DFT results

PBE+D3(BJ) predicts that a neutral vacancy on the S sublattice (site 2 of 3) in trigonal ordered GaSe<sub>0.25</sub>S<sub>0.75</sub> (No. 156) (32-atom supercell at -2.4% equibiaxial strain parallel to (0001), pure elements as reservoirs) has a ΔE<sub>f</sub> of 2.89 eV.
LDA predicts that β-Si3N4 (P63/m) has a calculated largest E<sub>g</sub> near the Fermi energy of 4.080 eV and a calculated energy of the lowest unoccupied state relative to the highest occupied state of 4.080 eV. Measurements on Si3N4 (amorphous) find a band gap of 5.0 eV (298 K).
AM05 predicts that the (11-20) surface of PbGe (P3m1) (3.9 Å film) has a calculated E<sub>gap</sub> of 0.00 eV.
r²SCAN predicts that an As dopant on a Si site in tetragonal ordered RuGe<sub>0.5</sub>Si<sub>0.5</sub> (No. 123) (25% As doping) has a density of states N(E) averaged over approximately E<sub>F</sub> ± 0.4 eV of 0.227 states/eV per atom.
PBE gives a neutral vacancy on the Fe sublattice (site 1 of 2) in rhombohedral PbFe<sub>2</sub>TiO<sub>6</sub> (No. 146) (40-atom simulation cell) a calculated largest E<sub>g</sub> near the Fermi energy of 0.210 eV and a calculated energy of the lowest unoccupied state relative to the highest occupied state of 0.210 eV.
AM05 gives the (100) face of tetragonal YRu<sub>2</sub>P<sub>2</sub> (No. 139) (t<sub>film</sub> = 10.0 Å) a density of states N(E) averaged over approximately E<sub>F</sub> ± 0.2 eV of 0.483 states/eV per atom.
HSE06 gives wurtzite aluminum arsenide a calculated E<sub>gap</sub> of 2.43 eV. As measured, AlAs (zincblende, F-43m) has a band gap of 2.23 eV (0 K).
LDA gives the (110) surface of MnCrGa2 (Fm-3m) (6.2 Å film) a γ<sub>surf</sub> of 1.83 J m-2.
PBEsol predicts that the (001) face of rocksalt lanthanum monoselenide (t<sub>film</sub> = 18.3 Å) has a workfunction of 2.55 eV.
r2SCAN+SOC predicts that a neutral H interstitial defect in orthorhombic TiTaSi<sub>4</sub> (No. 38) (30-atom simulation cell) has a density of states N(E) averaged over approximately E<sub>F</sub> ± 0.4 eV of 0.392 states/eV per atom.
PET-OMat-S (machine-learned potential) predicts that a neutral vacancy on the Si sublattice (10-fold site) in rhombohedral CoNiSi<sub>4</sub> (No. 166) (relative to the pure elements, supercell of 24 atoms) has a ΔE<sub>f</sub> of 1.96 eV.
PBEsol predicts that the (010) surface of YSc3InN5 (Imm2) (4.6 Å film) has a nearest-neighbor distance averaged over all atoms of 2.183 Å, a film thickness t from the outermost nuclear positions of 2.684 Å and a minimum nearest-neighbour distance of 2.103 Å.
PBE gives the (100) face of orthorhombic hafnium oxide (HfO<sub>2</sub>) (No. 29) (t<sub>film</sub> = 5.3 Å) an E<sub>vac</sub> − E<sub>VBM</sub> of 7.24 eV.
r²SCAN gives a (111) film of Ta (about 10 Å thick, with Fe for the outermost Ta) a density of states N(E) averaged over approximately E<sub>F</sub> ± 0.2 eV of 1.277 states/eV per atom, a spin polarization near the Fermi level of 10.11 % and a maximum site-projected spin moment of 2.641 μB.
PBEsol gives rhombohedral Al<sub>3</sub>VO<sub>6</sub> (No. 148) a formation energy per atom of -2.92 eV/atom.
PBE predicts that the (10-10) face of rhombohedral ordered Hf<sub>0.5</sub>Zr<sub>0.5</sub>C (No. 166) (t<sub>film</sub> = 5.7 Å) has a density of states N(E) averaged over approximately E<sub>F</sub> ± 0.2 eV of 0.640 states/eV per atom.
RPBE gives the (11-20) face of trigonal PtCuAl<sub>3</sub> (No. 156) (t<sub>film</sub> = 8.5 Å) a workfunction of 4.54 eV.
PBE predicts that the (11-20) face of trigonal Ge<sub>6</sub>SiC (No. 156) (t<sub>film</sub> = 9.6 Å) has a density of states N(E) averaged over approximately E<sub>F</sub> ± 0.2 eV of 0.213 states/eV per atom.
revPBE+D3(BJ) gives a Mg dopant on a Ga site in trigonal ordered In<sub>0.75</sub>Ga<sub>0.25</sub>N (No. 156) (1 out of 4) (remark: doubtful: it includes the strain energy of another functional's geometry) a substitution energy E<sub>sub</sub> of 0.37 eV.
HSE06 gives a Sb dopant on a Mg site in trigonal SrMg<sub>2</sub>N<sub>2</sub> (No. 164) (12.5% Sb doping) a calculated largest E<sub>g</sub> near the Fermi energy of 0.215 eV and a calculated energy of the lowest unoccupied state relative to the highest occupied state of 0.000 eV.
PBE predicts that triclinic AlCu (No. 2) has a cell parameter a of 4.116 Å, a cell parameter along the b axis of 6.385 Å and a c-axis lattice parameter of 6.390 Å.
LDA gives a neutral Sc-on-In antisite in tetragonal ordered Sc<sub>0.75</sub>In<sub>0.25</sub>N (No. 139) (relative to the pure elements, supercell of 32 atoms) (remark: doubtful: it includes the strain energy of another functional's geometry) a ΔE<sub>f</sub> of -4.96 eV.
GFN1-xTB (tight binding) gives a neutral native Si interstitial in 2H-Si<sub>0.5</sub>Ge<sub>0.5</sub> (48-atom simulation cell) a calculated largest E<sub>g</sub> near the Fermi energy of 0.288 eV and a calculated energy of the lowest unoccupied state relative to the highest occupied state of 0.000 eV. As measured, Si0.5Ge0.5 (alloy, amorphous) has an optical gap of 1.45 eV (film, hydrogenated a-Si,Ge:H, about 50 at.% Ge, glow discharge, Tauc plot).
PBEsol gives the (110) face of orthorhombic TaW (No. 67) (t<sub>film</sub> = 5.2 Å) a γ<sub>surf</sub> of 3.44 J m-2.